First-principles data

PW91 gives hexagonal ZnSnSe$_{2}$ (P$\bar{6}$m2) an orientationally averaged effective hole mass (harmonic average) of 1.099 m₀.